* C5H4N2O5Pb (P21/c, no. 14): r²SCAN+rVV10 mean atoms-in-molecules (AIM) basin volume for Pb 21.6 Å^3, mean atoms-in-molecules (AIM) basin volume for C 6.8 Å^3, mean atoms-in-molecules (AIM) basin volume for O 16.3 Å^3, mean atoms-in-molecules (AIM) basin volume for N 13.8 Å^3, mean atoms-in-molecules (AIM) basin volume for H 2.9 Å^3
* AuAgRhBa6 (P-31c, no. 163): r2SCAN mean atoms-in-molecules (AIM) basin volume for Ba 45.1 Å^3, mean atoms-in-molecules (AIM) basin volume for Rh 45.7 Å^3, mean atoms-in-molecules (AIM) basin volume for Ag 57.3 Å^3, mean atoms-in-molecules (AIM) basin volume for Au 49.9 Å^3
* Zn4Ni2Co (I4/mmm, no. 139): r2SCAN mean atoms-in-molecules (AIM) basin volume for Co 12.7 Å^3, mean atoms-in-molecules (AIM) basin volume for Ni 12.7 Å^3, mean atoms-in-molecules (AIM) basin volume for Zn 13.0 Å^3
* AlBiS2 (P3m1, no. 156): r²SCAN+rVV10 mean atoms-in-molecules (AIM) basin volume for Bi 29.5 Å^3, mean atoms-in-molecules (AIM) basin volume for Al 4.5 Å^3, mean atoms-in-molecules (AIM) basin volume for S 25.5 Å^3
* NpTi2O6 (C2/m): r²SCAN+U mean atoms-in-molecules (AIM) basin volume for Np 16.2 Å^3, mean atoms-in-molecules (AIM) basin volume for Ti 6.9 Å^3, mean atoms-in-molecules (AIM) basin volume for O 13.7 Å^3
* MnAc6Ge2S14 (P3, no. 143): r²SCAN+rVV10 mean atoms-in-molecules (AIM) basin volume for Mn 12.1 Å^3, mean atoms-in-molecules (AIM) basin volume for Ac 23.9 Å^3, mean atoms-in-molecules (AIM) basin volume for Ge 12.2 Å^3, mean atoms-in-molecules (AIM) basin volume for S 28.8 Å^3
* Pa2SeBr8 (C2/m, no. 12): r²SCAN+rVV10 mean atoms-in-molecules (AIM) basin volume for Pa 19.0 Å^3, mean atoms-in-molecules (AIM) basin volume for Se 36.0 Å^3, mean atoms-in-molecules (AIM) basin volume for Br 37.7 Å^3
* ZnCuPd (I4mm, no. 107): r2SCAN mean atoms-in-molecules (AIM) basin volume for Pd 16.3 Å^3, mean atoms-in-molecules (AIM) basin volume for Cu 11.9 Å^3, mean atoms-in-molecules (AIM) basin volume for Zn 11.4 Å^3